First-principles data

crystal  system  functional  Bader charge of the S atom in charge state +4 [e]  Bader charge of the S atom in charge state +2 [e]  Bader charge of the S atom in charge state 0 [e]
zircon-type ZrSiO<sub>4</sub>  substitutional S on the O site  r2SCAN  1.15  -0.18  -1.28